Simulation summary

[r2SCAN+rVV10] tetragonal NiPtRh2 (P4/mmm, no. 123), aluminum dopant on a nickel site, 1 in 8: mean density of states in a window of roughly ±0.4 eV centred on EF = 1.122 states/eV per atom, spin polarization around the Fermi energy = -31.88 %, net spin magnetization integrated over the cell = 14.96 μ_B, maximum site-projected spin moment = 1.003 μ_B
[HSE06] Ti2MoBi (P4/mmm), neutral Bi vacancy, 32-atom cell: mean density of states in a window of roughly ±0.4 eV centred on EF = 0.491 states/eV per atom
[HSE06+D3(BJ)] hexagonal Sb2Te (P-3m1), S substituting for Te (3-fold site), 1 in 12: substitution energy = -0.1 eV
[MACE-MPA-0 (machine-learned potential)] Sr2Cu3Ga4Ge (P-4m2), Al substituting for Ge, 1 in 4: substitution energy = -0.1 eV
[DD-r2SCANH] orthorhombic barium disilicide, fluorine dopant on a silicon site (site 2 of 3), 1 in 16: calculated largest spacing between adjacent energy levels near the Fermi level = 0.814 eV, calculated E_LUMO − E_HOMO = 0.814 eV, net spin magnetization integrated over the cell = 1 μ_B, maximum site-projected spin moment = 0.156 μ_B [experimental value: undoped BaSi2 (Pnma): band gap 1.3 eV]
[TASK] orthorhombic PbSnMn (Ima2, no. 46): mean density of states in a window of roughly ±0.4 eV centred on EF = 0.505 states/eV per atom, spin polarization around the Fermi energy = -34.93 %, maximum site-projected spin moment = 3.885 μ_B
[LDA] monoclinic Bi2AuPtBa(100) surface (P21/m, no. 11), 10.0 Å film: mean density of states in a window of roughly ±0.2 eV centred on EF = 0.434 states/eV per atom
[HSE06] monoclinic Cd3Pb4S7 (Cm, no. 8): calculated largest spacing between adjacent energy levels near the Fermi level = 1.254 eV, calculated E_LUMO − E_HOMO = 1.254 eV
[r2SCAN] VInCGe, two-dimensional crystal: lattice parameter a = 2.963 Å, mean NN distance = 2.315 Å, vertical height h between the lowest and highest atoms = 4.958 Å, mean In–neighbor distance (9 nearest neighbors) = 2.966 Å
[r2SCAN] orthorhombic zinc metasilicate (Ibam, no. 72), arsenic dopant on a zinc site, 1 in 8 (remark: doubtful: it includes the strain energy of another functional's geometry): substitution energy = 4.2 eV
[r2SCAN] tetragonal Co2RbSe2(101) surface (I4/mmm, no. 139), 11.0 Å film: calculated band gap = 0.0 eV
[PBEsol] Cu2RuPtZn (C2): bulk elastic modulus = 206 GPa
[r2SCAN+D3(BJ)-ATM+SOC] hexagonal titanium ditelluride (P63mc, no. 186), two-dimensional crystal, 3 layers: cleaving energy = 0.3 J/m2
[HSE06] Ni3Sn (P63/mmc), Li substituting for Ni, 1 in 18: mean density of states in a window of roughly ±0.4 eV centred on EF = 0.387 states/eV per atom
[MS0] CuInSn (R-3m): mean density of states in a window of roughly ±0.2 eV centred on EF = 0.364 states/eV per atom
[PBEsol] triclinic AlGa2PSb2 (P1, no. 1): lattice parameter a = 4.171 Å, unit-cell edge length b = 8.340 Å, c = 9.319 Å